DFT results

| Compound | Space group | Functional | Strongest infrared line [cm-1] | Strongest infrared line's intensity [km/mol] | Total infrared intensity [km/mol] | Highest polar longitudinal frequency [cm-1] |
|---|---|---|---|---|---|---|
| AgPd(SO4)2 | C2/m | r2SCAN and PBEsol+U | 861 | 4530 | 10253 | 1238 |
| Be2TeSe | P-4m2 | r2SCAN | 481 | 815 | 1730 | 530 |
| BaPd(SO4)2 | C2/m | r2SCAN | 940 | 3479 | 7743 | 1288 |
| AuGeP | C2 | r2SCAN | 193 | 44.3 | 210 | 431 |
| Na3OsO4(OH)2 | P2_1/m | r2SCAN and HSE06 | 3562 | 1218 | 6128 | 3589 |
| SrCaSn | Pnma | r2SCAN | 93 | 154 | 745 | 192 |
| CdZnO2 | P3m1 | r2SCAN | 320 | 1083 | 2195 | 571 |
| zinc selenate | Cmcm | r2SCAN | 765 | 788 | 2907 | 952 |